CaGa₄O₇ (100) on top of tin dioxide (101)
functional: r2SCAN+rVV10 with HSE06 band edges
valence band discontinuity ΔE_v (positive if higher in the film): -0.872 eV
conduction band discontinuity ΔE_c (positive if higher in the film): 0.760 eV

copper(I) bromide (110) on top of Ga₇Te₁₀ (01-12)
functional: r2SCAN+rVV10 with HSE06 band edges
valence band discontinuity ΔE_v (positive if higher in the film): -0.250 eV
conduction band discontinuity ΔE_c (positive if higher in the film): 0.450 eV

calcium hydride (011) on top of cubic lanthanum oxide (110)
functional: r2SCAN+rVV10 with HSE06 band edges
valence band discontinuity ΔE_v (positive if higher in the film): 0.995 eV
conduction band discontinuity ΔE_c (positive if higher in the film): 0.214 eV

gadolinium scandate (001) on top of germanium (110)
functional: r2SCAN+rVV10 with HSE06 band edges
remark: 4f levels left out
valence band discontinuity ΔE_v (positive if higher in the film): -3.36 eV
conduction band discontinuity ΔE_c (positive if higher in the film): 2.25 eV

calcium cyanamide (01-12) on top of Ag₂BaSnS₄ (100)
functional: r2SCAN+rVV10 with HSE06 band edges
valence band discontinuity ΔE_v (positive if higher in the film): -0.670 eV
conduction band discontinuity ΔE_c (positive if higher in the film): 2.86 eV

tetragonal zirconia (001) on top of NaMgAs (001)
functional: r2SCAN+rVV10 with HSE06 band edges
valence band discontinuity ΔE_v (positive if higher in the film): -5.17 eV
conduction band discontinuity ΔE_c (positive if higher in the film): -1.23 eV

Pnna BiTaO4(010) on Fm-3m Rb2S(110), fit 2
functional: r2SCAN+rVV10 with HSE06 band edges
valence band discontinuity ΔE_v (positive if higher in the film): -2.20 eV
conduction band discontinuity ΔE_c (positive if higher in the film): -0.945 eV

hafnium oxide (011) (Pbca) on top of calcium hexafluoroplatinate (01-12)
functional: r2SCAN+rVV10 with HSE06 band edges
valence band discontinuity ΔE_v (positive if higher in the film): 0.825 eV
conduction band discontinuity ΔE_c (positive if higher in the film): 2.19 eV

indium arsenide (110) on top of ilmenite-type calcium stannate (01-12)
functional: r2SCAN+rVV10 with HSE06 band edges
valence band discontinuity ΔE_v (positive if higher in the film): 2.87 eV
conduction band discontinuity ΔE_c (positive if higher in the film): -1.64 eV

BST50 (100) [perovskite (110)] on top of barium stannate (110), coincidence cell 2
functional: r2SCAN+rVV10 with HSE06 band edges
valence band discontinuity ΔE_v (positive if higher in the film): 0.430 eV
conduction band discontinuity ΔE_c (positive if higher in the film): 1.15 eV

cadmium telluride (110) on top of copper(I) sulfide (101), coincidence cell 2
functional: r2SCAN+rVV10 with HSE06 band edges
valence band discontinuity ΔE_v (positive if higher in the film): -0.640 eV
conduction band discontinuity ΔE_c (positive if higher in the film): -0.665 eV

potassium chloride (100) on top of CaMg₂As₂ (0001)
functional: r2SCAN+rVV10 with HSE06 band edges
valence band discontinuity ΔE_v (positive if higher in the film): -4.56 eV
conduction band discontinuity ΔE_c (positive if higher in the film): 0.196 eV